Computed values

Compound; Case; Theory; Remark; Saddle-point energy vs. neutral passivated site plus a hole at E_V of InAs [eV]; Final-state energy relative to the neutral passivated site and a hole at the InAs valence-band maximum [eV]
In dangling bond (back-bonded to two As and one O) near the HfO2/In-terminated InAs(001) interface; 0.3 Å into the InAs from interface 1, the upper cation-terminated (001) face of InAs against HfO2, total charge +1, reaction: In-H → bare In + H in a nearby bond; HISS; "one path at one site in one model; the bonds that change differ from those named; an end point may not be fully relaxed; not checked against measurements"; 0.69; 0.36